formula; space group; system; functional; remark; result
BaSrNiAsO6; F-43m; +2% uniaxial strain along [001]; DFT (PBEsol); -; "energy relative to the unstrained cell 2.470 meV/atom; uniaxial stress, positive in tension 3.368 GPa"
Si5C3; No. 6; +2% uniaxial strain along [100], other dimensions held; MEAM (force field); -; "energy relative to the unstrained cell 3.778 meV/atom; uniaxial stress, positive in tension 4.748 GPa"
Ti2ZrNbGe2Si6; No. 21; +1.6% biaxial strain in the (010) plane; PW91; doubtful: it includes the strain energy of another functional's geometry; energy relative to the unstrained cell -5.678 meV/atom
NiO; R-3m; +1.5% biaxial strain in the (0001) plane; rigid-ion Morse (force field); -; "energy relative to the unstrained cell 4.818 meV/atom; mean in-plane stress, positive in tension 5.463 GPa"
As2S3; -; nanosheet, -2% uniaxial strain in its plane, at right angles to a shortest lattice vector; DFT (PBEsol); -; "energy relative to the unstrained cell 1.726 meV/atom; uniaxial stress, positive in tension -0.551 N/m"
Li2MgMnPd4; No. 166; -3.6% biaxial strain in the (0001) plane; PET-OMat-S (machine-learned potential); -; "energy relative to the unstrained cell 22.94 meV/atom; mean in-plane stress, positive in tension -7.266 GPa"
LiCd5O3F5; R3m; +1% biaxial strain in the (0001) plane; DFT (PBEsol); -; "energy relative to the unstrained cell 0.923 meV/atom; mean in-plane stress, positive in tension 1.061 GPa"
InGaAl4As6; C222; +1.2% biaxial strain in the (001) plane; PET-MAD-S 1.6+D3(BJ) (machine-learned potential); -; "energy relative to the unstrained cell 1.997 meV/atom; mean in-plane stress, positive in tension 1.134 GPa"